PET-MAD-S 1.6 (machine-learned potential) run on Pt2GaSi (P21/m) (remark: without LO-TO splitting) finished: top zone-centre optical mode = 359 cm^-1
GGA-PBEsol run on monoclinic Rh2CuAl8 (C2/m) (remark: without LO-TO splitting) finished: top zone-centre optical mode = 531 cm^-1